With HISS, we obtain for Al2O3/GaN(0001) interface with a nearby oxygen vacancy (3.1 Å into amorphous Al2O3 from interface 1 (Ga face, (0001), of GaN), site bonded to 3 Al, E_F at the GaN VBM, relative to O2 molecules) (remark: one site in one model; not checked against measurements) a defect formation energy in charge state +1 of 3.59 eV and a defect formation energy in charge state 0 of 6.63 eV.